When a sliding vdW homobilayer of InSe (0° twist, initial stacking AbbA BccB, final stacking AbbA CaaC) (ε_biaxial = -2%, registry given bottom first, anions in caps) is calculated with optB86b-vdW (remark: not checked against measurements), the lattice constant (fixed at the lone layer's with this strain) is 3.942 Å, the change in the electrostatic potential step (vacuum above minus below) is 31.0 mV, the switchable 2D polarization (half the magnitude of the change in the vertical dipole per area) is 0.137 pC/m, the 2D elastic constant C11 of one layer is 59.6 N/m and the 2D elastic constant C12 of one layer is 18.6 N/m.
We ran rev-vdW-DF2 on a two-layer stack of SnS2 over GaSe in parallel orientation with interlayer slip from AbbA BcA to AbbA CaB (bottom-up stacking notation, uppercase anions, strained into a commensurate 1×1 cell) (remark: not checked against measurements) and found that its lattice constant is 3.729 Å, its change in the electrostatic potential step (vacuum above minus below) is 90.5 mV and its switchable 2D polarization (half the magnitude of the change in the vertical dipole per area) is 0.401 pC/m.